compound	space group	system	functional	remark	result
Mo(110) with half a monolayer of O adsorbed at three-fold hollows in a (2×1) pattern	-	surface Mo atom (bonded to 2 O and 10 Mo, and to O of the adsorbate; 1.1 Å below the adsorbate-free surface's top heavy atom) beside reacted W(CO)6 (split into C5O5W (on Mo and O) and CO (on Mo)), adsorbed at an areal density of 0.89/nm²	r2SCAN ΔSCF on r2SCAN+rVV10 geometries	its lab check passed, but had no case like this; other products may be lower	Mo 3d5/2 binding energy (referenced to the Fermi level, calibrated to one measured line) 228.29 eV; Mo 3d5/2 chemical shift referenced to the substrate's own Mo 3d5/2 line 0.40 eV; initial-state contribution to the Mo 3d5/2 core-level shift relative to the substrate peak 0.47 eV; Mo 3d5/2 final-state shift vs. the substrate line -0.07 eV
initially uncovered monoclinic-phase HfO₂ (-111) facet following adsorption of 6.9 HCl per square nanometre	-	reaction HCl(g) → HCl(surface, split or whole), cell area 1.31 nm²	r2SCAN+rVV10	not checked against measurements; a rebuilt layer, which a real surface needn't reach	mean reaction energy between zero coverage and this coverage -1.53 eV; average reaction energy from 5.3 per nm² to this coverage -0.88 eV
gaseous Al(EtCp)	-	name: (ethylcyclopentadienyl)aluminium	ωB97M-V without VV10//ωB97X-D3(BJ)	-	permanent electric dipole moment 1.24 D
amorphous multicomponent oxide with In, Ga and Zn cations in a mole ratio of 2:1:1	-	Zn atom (bonded to 4 O; 3.01 Å from the defect) at interstitial H (charge +1; as a hydroxyl; nearest metals Zn at 2.6 Å, In at 2.6 Å, In at 2.6 Å, Zn at 3.0 Å and Ga at 3.0 Å)	r2SCAN	such values missed their lab check; a learned potential made the glass	C_Q(⁶⁷Zn) -24.6 MHz; ηQ 0.79
amorphous InGaZnO4 with 6.9 OH per nm²	-	reaction HfCl4 → HfCl3* + Cl* at a full inhibitor layer of (dimethylamino)trimethylsilane (bound by SiMe3(NMe2) + H* → SiC3H9* + C2H7N; 3.4 per nm²), less one molecule per cell,, 1.16 nm² cell	rev-vdW-DF2//r2SCAN+rVV10	not checked against measurements; from a constrained structure, not a true saddle; one patch of a glass that a learned potential made; the slab has a lower form; the top may be a constrained point on the way into the layer	transition-state energy relative to the separated reactants -0.22 eV; inhibitor-induced shift in transition-state energy (inhibited minus uninhibited surface, each at its best site) 1.29 eV
bixbyite In2O3	Ia-3	Mg on In's site, C2-symmetric In site, charge +1, no free-carrier scattering, 1e20 defects/cm³	HSE06 (partly with r2SCAN force constants) + T-matrix and Boltzmann transport	the same calculation in r2SCAN missed its lab check on dopants that give free carriers; the defect's scattering is probably a little low	⟨τph-def⁻¹⟩ at 0.5 THz (IFC perturbation only) 0.036 ns⁻¹; ⟨τph-def⁻¹⟩ at 1 THz (IFC perturbation only) 0.59 ns⁻¹; ⟨τph-def⁻¹⟩ at 1.5 THz (IFC perturbation only) 3.2 ns⁻¹; ⟨τph-def⁻¹⟩ at 2 THz (IFC perturbation only) 12 ns⁻¹; ⟨τph-def⁻¹⟩ at 3 THz (IFC perturbation only) 72 ns⁻¹; ⟨τph-def⁻¹⟩ at 4 THz (IFC perturbation only) 77 ns⁻¹
TiO₂ in the rutile structure with La on 2 of the Ti sites and 1 O site left vacant in 8 formula units	-	lowest-energy config. found, film: (110), biaxial strain: -2%, SG P1, axes: ideal rutile with a ≤ b	r2SCAN+rVV10	not checked against measurements; the rutile cell is probably only metastable; the rutile cell is partly reconstructed; for one orientation of the dopants	lattice parameter along the a axis 5.070 Å; lattice parameter b 5.125 Å; cell length c 3.054 Å; Vf.u. 38.16 Å^3; largest absolute difference between a cell angle and 90° 14.9 degrees
bare CoSi₂(111) slab whose topmost trilayer is Si–Co–Si	-	surface Si atom (bonded to 3 Co and 3 Si, and to C of the adsorbate; level with the adsorbate-free surface's top heavy atom) beside reacted ZnMe2 (split into CH3Zn (on Co) and CH3 (on Si)), adsorbed at an areal density of 0.91/nm²	r2SCAN ΔSCF on r2SCAN+rVV10 geometries	its lab check passed, but had no case like this; other products may be lower	Si 2p3/2 binding energy (referenced to the Fermi level, calibrated to one measured line) 98.95 eV; Si 2p3/2 chemical shift referenced to the substrate's own Si 2p3/2 line -0.44 eV; initial-state contribution to the Si 2p3/2 core-level shift relative to the substrate peak -0.44 eV; Si 2p3/2 final-state shift vs. the substrate line 0.00 eV
ruthenium aluminide	Pm-3m	under uniaxial tension along [221], all other stress components relaxed	r2SCAN	run without spin, though a magnetic state lies lower at the highest stress	lateral strain in the [1-10] direction at 1% elongation -0.2 %; lateral strain in the [1-10] direction at 2.5% elongation -0.4 %; lateral strain in the [1-10] direction at 5% elongation -0.9 %; lateral strain in the [1-10] direction at 7.5% elongation -1.3 %; lateral strain in the [1-10] direction at 10% elongation -1.8 %; lateral strain in the [1-10] direction at 12.5% elongation -2.2 %
transformation of surface-bound Ta(NH₃)Br₅ into surface-bound Ta(HBr)(NH₂)Br₄ on the nitrogen-terminated (10-11) face of epsilon-TaN	-	-	RPBE//rev-vdW-DF2	this method puts whole depositions too far uphill	energy of reaction with all species adsorbed separately 1.30 eV
reaction [Ni(H₂O)₆]²⁺ + C₂H₄NO₂⁻ ⇌ [Ni(C₂H₄NO₂)(H₂O)₄]⁺ + 2 H₂O in aqueous solution	-	ligand, in any protonation state: acetohydroxamate	r2SCAN-D4/SMD//B3LYP-D4 with 12 explicit outer waters	the same calculation in ωB97M-V/SMD missed its lab check; the method's mean absolute error on like measurements is 1.9 log units	log10 K_assoc at T = 25 °C 9.2
tricarbonyl(1,3-cyclohexadiene)ruthenium adsorbed on amorphous SiO2 with 4.1 Si-CH3 per nm²	-	adsorbed without dissociation, 0.69/nm²	ωB97M-V//r2SCAN+rVV10	not checked against measurements; one small patch, and a learned potential made the glass	E_ads (negative for stable adsorption) -0.65 eV